First-principles data

Calculations on ZrScAg8 (C2/m) with DFT-PBEsol yield a heat of formation of -0.09 eV atom⁻¹.
With DFT-PBEsol, we obtain for Mg3Be2Se4Te (R3m) a heat of formation of -0.84 eV atom⁻¹.
Calculations on TiSn2Se6 (P-31m, No. 162) with SCAN+rVV10 yield a heat of formation of -0.59 eV atom⁻¹.
Calculations on Co2Cu5Al (R-3m) with MACE-MPA-0 (machine-learned potential) yield a heat of formation of 0.08 eV atom⁻¹.
With DFT (LDA), we obtain for Al7P5As2 (R3m, No. 160) (remark: doubtful: it includes the strain energy of another functional's geometry) a heat of formation of -0.57 eV atom⁻¹.
Calculations on calcium titanate-type Al2MgO4 with SevenNet-l3i5+D3(BJ) (machine-learned potential) yield a heat of formation of -2.99 eV atom⁻¹. In experiments on Al2MgO4 (spinel, Fd-3m), the formation enthalpy is -549.5 kcal/mol (298.15 K, activity-corrected Al-Mg melt equilibrium).
With MACE-MPA-0 (machine-learned potential), we obtain for BaYNaSe3 (Cmcm) a heat of formation of -1.69 eV atom⁻¹.
Calculations on Zn4NiZr5 (P4/mmm, No. 123) with MACE-MPA-0 (machine-learned potential) yield a heat of formation of -0.29 eV atom⁻¹.
With SevenNet-l3i5 (machine-learned potential), we obtain for Ni2NbV3 (P4/mmm, No. 123) a heat of formation of -0.05 eV atom⁻¹.
With DFT-r2SCAN, we obtain for ZnCd3Te4 (C2/m, No. 12) a heat of formation of -0.35 eV atom⁻¹.
Calculations on NbU2 (P6/mmm, No. 191) with DFT-HSE06 yield a heat of formation of -0.01 eV atom⁻¹.
With DFT-PBEsol, we obtain for a two-dimensional crystal of GeBiGaTe4 a heat of formation of -0.12 eV atom⁻¹.